Computed values

formula & functional & remark & hopping barrier along the easiest diffusion direction [eV] & E$_{a}$ for hopping along the second-fastest diffusion direction [eV] & activation barrier for atomic exchange between the adatom and the surface layer [eV] \\
\hline
individual Al atom on the (110) surface of Cu & PBEsol & the same calculation in r2SCAN+rVV10 missed its lab check on barriers & 0.232 & 1.142 & 0.233 \\